First-principles data

We ran AM05 on Au substituting for Zr in ZrS [P4/nmm] (1 in 16) and found that its density of states within about 0.4 eV of the Fermi level is 0.555 states/eV per atom.
We ran hybrid DFT (HSE06) on a neutral O vacancy (VO) (site 2 of 5) in monoclinic Sc₂AlNbO₇ [Cm, No. 8] (33-atom cell) and found that its computed widest gap near the Fermi level is 3.389 eV and its computed gap between filled and empty levels is 2.305 eV.
When rhombohedral H₆SeSBr₂ [R3m, No. 160] is calculated with HSE06+D3, the computed band gap is 5.45 eV.
When the (100) surface of tetragonal BeZn₃S₄ [I4̄2m, No. 121] (7.8 Å film) is calculated with hybrid DFT (HSE06), the computed smallest direct gap is 2.189 eV.